| formula | symmetry | system | method | remark | result |
|---|---|---|---|---|---|
| ZrIrAs | P-6m2 | (11-20) surface, 6.5 Å film | PBEsol | - | specific surface energy 1.93 J/m² |
| monoclinic ordered Sn0.1875Ge0.4375Si0.375 | Cm, no. 8 | Si_Ge (q = 0) center (site 1 of 7), 48-atom host supercell | r2SCAN | - | average outward relaxation of the first-neighbor shell around the defect -0.038 Å; largest displacement magnitude among host-lattice atoms 0.039 Å |
| monoclinic InAt3 | C2/m, no. 12 | - | MS-B86bl | - | conduction-band effective mass 0.18 m_0 |
| hexagonal NiPdGe (10-10) | P-62m, no. 189 | 16.1-Å-thick slab | r2SCAN | - | DOS within ~0.2 eV of E_F 0.341 states/eV per atom |
| Ti2InN | P63/mmc | As substituting for In, 25% As | PBEsol+DMFT | - | highest long-lived on-site d-electron moment in the paramagnetic (PM) phase 0.146 μB; largest equal-time local magnetic moment of any d shell 1.567 μB |
| beta-nickelous oxalate | - | Cu_Ni center, 1 out of 4 | MS1 | not the ground state | total magnetic moment per cell 7 μB; maximum spin magnetic moment on a single atom 1.744 μB |
| InAl2Sb3 | Imm2 | (010) surface, 13.3 Å film | LDA | doubtful: it includes the strain energy of another functional's geometry | specific surface energy 0.72 J/m² |
| MoRh3Al2 | P4/mmm | - | optPBE-vdW | - | atomic volume 14.0 Å³ per atom |
| tetragonal Pd2Sc3 | P4/mbm, no. 127 | - | PBEsol | - | atomic volume 19.2 Å³ per atom |
| trigonal Nb3TiC2Sn2 | P3m1, no. 156 | Al_Sn center (next to 6 Nb and 6 Sn), 1 out of 8 | HSE06 | - | energy of substitution -0.40 eV |
| tetragonal Al5Co4Nb | P4/mmm, no. 123 | - | r2SCAN | - | DOS within ~0.4 eV of E_F 0.479 states/eV per atom |
| tetragonal ordered LaIr2Si1.75Ge0.25 | I-42m, no. 121 | - | PET-MAD-S 1.6 (machine-learned potential) | - | bulk modulus B 138 GPa |
| Ga5AlP3As3 | P3m1 | neutral As vacancy (site 1 of 3), 36-atom cell, from the pure elements | r2SCAN | doubtful | defect formation energy 3.71 eV |
| tetragonal IrRuO4 | I4_1md, no. 109 | H_i (q = 0) center, vs. pure elements, 24 atoms/cell | PBEsol | - | defect formation energy 0.02 eV |
| hexagonal dihafnium sulfide | P6_3/mmc, no. 194 | Fe_Hf center, 1 out of 16 | r2SCAN | - | DOS within ~0.4 eV of E_F 0.438 states/eV per atom; spin polarisation in the vicinity of the Fermi level -20.92 %; total magnetic moment per cell 4.032 μB; maximum spin magnetic moment on a single atom 3.352 μB |
| trigonal TiSiC2 | P3m1, no. 156 | - | MACE-MPA-0+D3(BJ) (machine-learned potential) | - | heat of formation -0.13 eV per atom |
| tetragonal Mn3Ta2Hf | P4/mmm, no. 123 | - | PBEsol | - | c13 124.2 GPa; c33 417.6 GPa; c44 71.16 GPa; maximum spin magnetic moment on a single atom 0.133 μB; ν_VRH 0.312; v_L (polycrystal) 5.100 km/s |
| tetragonal AlCuPt2 | I4/mmm, no. 139 | V_Cu (q = 0) center, vs. pure elements, 32 atoms/cell | r2SCAN | - | defect formation energy 0.69 eV |
| cubic AgCo4Ta | F-43m, no. 216 | Ag_Co (q = 0) center, 24-atom host supercell | PBEsol | doubtful | total magnetic moment per cell 8.899 μB |
| monoclinic ordered Hg0.5Zn0.5S0.25Te0.75 | Cm, no. 8 | Te_Hg (q = 0) center (next to 2 S and 2 Te), vs. pure elements, 32 atoms/cell | optB88-vdW | doubtful: it includes the strain energy of another functional's geometry | defect formation energy 1.20 eV |
| ilmenite-type magnesium metagermanate | R-3, no. 148 | Ru_Ge center, 1 out of 8 | LDA | doubtful: it includes the strain energy of another functional's geometry | energy of substitution 3.38 eV |
| orthorhombic chromium sesquioxide (010) | Immm, no. 71 | 5.8-Å-thick slab | r2SCAN | not the ground state | average distance from each atom to its closest neighbor 1.947 Å; extent of the slab's atomic coordinates along the surface normal 4.298 Å; minimum atomic pair distance r_min 1.904 Å |
| trigonal CuAg8 | P-31m, no. 162 | - | r2SCAN | - | a-axis lattice constant 4.967 Å; lattice parameter c 7.031 Å; mass per unit volume 10.24 g/cm^3; average distance from each atom to its closest neighbor 2.836 Å; minimum atomic pair distance r_min 2.832 Å |
| hexagonal Fe6Ge2P (10-10) | P-62m, no. 189 | 5.5-Å-thick slab | HSE06 | - | net spin moment 1.86 μB per atom |
| Cs2Zn2STe2 | C2/m | (110) surface, 8.2 Å film | HSEsol | - | E_vac − E_VBM 4.36 eV |
| monoclinic TcKO3 | P2_1/m, no. 11 | - | PBEsol | doubtful | conduction-band effective mass 1.99 m_0 |
| tetragonal BiZnSrF | P4/nmm, no. 129 | S_Bi center, 1 out of 8 | r²SCAN+D3(BJ)-ATM+SOC | doubtful | energy of substitution -0.96 eV |
| AgCuF3 | Pnma | (100) surface, 11.1 Å film | SevenNet-l3i5 (machine-learned potential) | - | specific surface energy 0.16 J/m² |
| bridgmanite (magnesium metasilicate) | - | As_O center (4-fold site), 1 out of 24 | r2SCAN | - | total magnetic moment per cell 1 μB; maximum spin magnetic moment on a single atom 0.343 μB |
| LuF3 | Pm-3m | O substituting for F, 1 in 24 | optB88-vdW | - | total magnetic moment per cell 1 μB; maximum spin magnetic moment on a single atom 0.897 μB |
| tetragonal PtTa8 | I4/mmm, no. 139 | H_i (q = 0) center, 27-atom host supercell, Ta-rich regime | HSE06 | doubtful: it includes the strain energy of another functional's geometry | defect formation energy -0.43 eV |
| monoclinic Al3In4P3As4 | Cm, no. 8 | Hg_Al center (site 2 of 3), 1 out of 9 | GAM | doubtful: it includes the strain energy of another functional's geometry | energy of substitution 1.06 eV |